Calculated properties

- cobalt rhodium bismuth phosphide (CoRh3Bi4P4) (No. 1), biaxially strained by -2% in the (100) plane: CHGNet 0.3.0 (machine-learned potential) elastic strain energy 3.504 meV per atom, mean in-plane stress (negative in compression) -1.385 GPa
- Fe-Pd-Zn compound FePd4Zn (No. 123), [110], [001] shear strain component = +2.4%: PET-OMat-S (machine-learned potential) (remark: not the ground state) elastic strain energy 2.089 meV per atom, shear component of the stress tensor 1.922 GPa
- cadmium mercury telluride (Cd5Hg2Te7) (No. 160), (0001) biaxial strain, ε∥ = +3%, ε⊥ = 0: DFT-PBEsol elastic strain energy 16.40 meV per atom, mean in-plane stress (negative in compression) 2.506 GPa
- In6AlSb7 (R3m), +2% uniaxial strain along [0001]: PBEsol+D3 elastic strain energy 3.071 meV per atom, stress along the uniaxial loading direction (positive for tension) 1.470 GPa
- Br2ISc (No. 12), (001) biaxial strain, ε∥ = +2.4%, ε⊥ = 0: PET-MAD-S 1.6+D3(BJ) (machine-learned potential) elastic strain energy 5.685 meV per atom, mean in-plane stress (negative in compression) 1.083 GPa
- A15 AuZr3, biaxially strained by -1.5% in the (111) plane: EAM (force field) elastic strain energy 0.577 meV per atom, mean in-plane stress (negative in compression) -0.314 GPa
- AsGa2P (No. 8), biaxially strained by +2% in the (010) plane: DFT-r2SCAN elastic strain energy 9.290 meV per atom, mean in-plane stress (negative in compression) 3.377 GPa
- Co-Al-Cu compound Co5AlCu (No. 107), biaxially strained by +0.8% in the (001) plane: MACE-MPA-0 (machine-learned potential) elastic strain energy 0.244 meV per atom, mean in-plane stress (negative in compression) 0.393 GPa
- aluminum boride (AlB2) (No. 191), +3% [11-20] uniaxial strain, lateral dimensions fixed: SevenNet-0 (machine-learned potential) elastic strain energy 9.546 meV per atom, stress along the uniaxial loading direction (positive for tension) 11.97 GPa
- Ba-Au-In-Ga compound Ba2Au3In4Ga (No. 115), biaxially strained by -1.5% in the (100) plane: DFT-r2SCAN (remark: doubtful) elastic strain energy 3.908 meV per atom
- InGa6As3Sb4 (R3m), -1% biaxial strain in the (0001) plane: DFT-r2SCAN elastic strain energy 2.299 meV per atom, mean in-plane stress (negative in compression) -1.319 GPa
- AlGa2N2P (No. 44), biaxially strained by +0.5% in the (010) plane: DFT (LDA) elastic strain energy 0.562 meV per atom, mean in-plane stress (negative in compression) 1.516 GPa